Calculated properties

According to BEEF-vdW, cubic CuGePd2 (Fm-3m, cubic) has a lowest optical-branch frequency at the BZ center (negative for an imaginary mode) of 121.1 cm⁻¹.
At the DFT (PBEsol) level, CsFeI3 (P63/mmc) (spins ferromagnetic) shows a lowest optical-branch frequency at the BZ center (negative for an imaginary mode) of -114.8 cm⁻¹.
According to HSE06 hybrid DFT, trigonal Ir2NiSi2 (P-3m1, trigonal) has a lowest optical-branch frequency at the BZ center (negative for an imaginary mode) of 119.0 cm⁻¹.
At the DFT (PBEsol) level, orthorhombic AgZn5 (Cmmm, orthorhombic) shows a lowest optical-branch frequency at the BZ center (negative for an imaginary mode) of 84.86 cm⁻¹.
According to PET-OMat-S (machine-learned potential), orthorhombic IrMoRhW (Pmmm, orthorhombic) has a lowest optical-branch frequency at the BZ center (negative for an imaginary mode) of 103.0 cm⁻¹.
According to PET-OMat-S (machine-learned potential), trigonal AuCu3InPd (P3m1, trigonal) has a lowest optical-branch frequency at the BZ center (negative for an imaginary mode) of 59.12 cm⁻¹.
According to SevenNet-l3i5+D3(BJ) (machine-learned potential), triclinic Cl5H2In (P1, triclinic) has a lowest optical-branch frequency at the BZ center (negative for an imaginary mode) of 46.80 cm⁻¹.
According to DFT (PBEsol), tetragonal Co2Ni3 (I4/mmm, tetragonal) has a lowest optical-branch frequency at the BZ center (negative for an imaginary mode) of 131.9 cm⁻¹.